Calculated properties

ordered CaSe0.5S0.5(10-14) surface in R-3m, terminated by Ca2SeS over Ca2SeS by r2SCAN meta-GGA -> specific surface energy 0.47 J/m^2
BaYAgO3(100) surface in P2_1/m, terminated by Ba over O by r2SCAN meta-GGA -> specific surface energy 0.90 J/m^2
C9H4MnN2O4 in P21/c, (001) surface, ending in H (out of CH2) over N (out of NH), C, H (out of NH), C, N, CH (out of CH2) and C by r2SCAN+rVV10 -> specific surface energy 0.47 J/m^2
rhombohedral Bi2Se3 in R-3m, (0001) surface, ending in Se over Bi by r2SCAN+rVV10 -> specific surface energy 0.15 J/m^2
CaZn7O8(11-20) surface in P3m1, terminated by half a layer of Zn4O2 over O by r2SCAN meta-GGA -> specific surface energy 0.93 J/m^2
HfTiO4 in I41/a, (112) surface, ending in O over 2 O by r2SCAN meta-GGA -> specific surface energy 1.36 J/m^2
Pd(NO3)2 in P21/c, (10-1) surface, ending in half a plane of O over N, O, half a plane of O, half a plane of O, Pd, N, O, half a plane of O and 2 O by r2SCAN+rVV10 -> specific surface energy 0.35 J/m^2
InGeS3(0001) surface in P-31m, terminated by 3 S over Ge by r2SCAN+rVV10 -> specific surface energy 0.14 J/m^2
Ca5Au2(110) surface in C2/c, terminated by Ca over Au by r2SCAN meta-GGA -> specific surface energy 0.72 J/m^2
C14H20CuN4O12Zn in P-1, (10-2) surface, ending in half a plane of H4O2 over HO by r2SCAN+rVV10 -> specific surface energy 0.22 J/m^2
Ba3Zr2MoO9(100) surface in C2/m, terminated by half a layer of O over BaZrO by r2SCAN+U -> specific surface energy 1.50 J/m^2
K6CoSe4(10-10) surface in P6_3mc, terminated by K over 2 K by r2SCAN+rVV10 -> specific surface energy 0.34 J/m^2
CuTi2O2(PO4)2(100) surface in P2_1/c, terminated by half a layer of Cu over O by r2SCAN meta-GGA -> specific surface energy 1.01 J/m^2
C12H8FeN10(001) surface in C2/m, terminated by H over N by r2SCAN+rVV10 -> specific surface energy 0.14 J/m^2
delafossite YCuO2 in R-3m, (11-20) surface, ending in YCuO2 over YCuO2 by r2SCAN meta-GGA -> specific surface energy 1.13 J/m^2
GeAs4Se7 in P-3m1, (10-14) surface, ending in Se over Se and GeAs4Se3 by r2SCAN+rVV10 -> specific surface energy 0.31 J/m^2
C10H13O11Pr in P-1, (010) surface, ending in 2 H (out of H3O) over HO (out of H3O) and CH3 by r2SCAN+rVV10 -> specific surface energy 0.20 J/m^2
L12 ZrPt3(100) surface in Pm-3m, terminated by half a layer of Pt over ZrPt by r2SCAN meta-GGA -> specific surface energy 2.27 J/m^2
chalcopyrite CuAlTe2(102) surface, terminated by CuAlTe2 over CuAlTe2 by r2SCAN+rVV10 -> specific surface energy 0.57 J/m^2
Ti3TaAl2(0001) surface in P-3m1, terminated by half a layer of Ti over Al by r2SCAN meta-GGA -> specific surface energy 2.27 J/m^2
Sr2GaAsSe5(010) surface in Cmc2_1, terminated by half a layer of Se over Se by r2SCAN+rVV10 -> specific surface energy 0.66 J/m^2
HfOS(210) surface in P2_13, terminated by O over OS by r2SCAN meta-GGA -> specific surface energy 1.14 J/m^2
SrPdGe3(100) surface in I4mm, terminated by SrPdGe3 over SrPdGe3 by r2SCAN meta-GGA -> specific surface energy 0.76 J/m^2
Gd2Ni2In(001) surface in Cmmm, terminated by half a layer of Gd over Ni2In by r2SCAN meta-GGA -> specific surface energy 1.47 J/m^2